Calculated properties

Mo(CO)6 on clean amorphous InGaZnO4 (molecular adsorption, coverage 0.86 nm⁻²) was studied in r²SCAN+rVV10 (remark: one small patch, and a learned potential made the glass), where its Bader charge on the adsorbate (net, positive for electron loss) equals -0.01 e and its ΔE_vac on adsorption equals -0.58 eV. Within r²SCAN+rVV10, SiHMe3 adsorbed on α-cristobalite SiO2(101) with 2.4 OSiMe3 and 2.4 OH per nm² (molecular adsorption, coverage 0.61 nm⁻²) (remark: distant slab atoms move, so it may depend on the cell's size; one of several forms of this termination) is found to have a Bader charge on the adsorbate (net, positive for electron loss) of 0.00 e and a ΔE_vac on adsorption of 0.07 eV.